Computed values

According to SOGGA, Sr3Au2Sn (P4/mmm) has a density of states within about 0.2 eV of the Fermi level of 0.550 states/eV per atom. At the optPBE-vdW level, the point defect I_Cl in Rb2WF4Cl2 (C2/m) (substituted fraction x = 1/8) shows a density of states within about 0.4 eV of the Fermi level of 0.758 states/eV per atom. According to HSE06, the (110) facet of aluminum nitride (AlN) (P42/mnm) (thickness t = 9.4 Å) has a calculated band gap of 3.43 eV. When bulk AlN (2H, P63mc) is measured, the band gap is 6.2 eV (300 K). According to TM, the (110) surface of Ru2GeSi (Fm-3m) (8.4 Å film) (remark: doubtful) has a density of states within about 0.2 eV of the Fermi level of 0.431 states/eV per atom.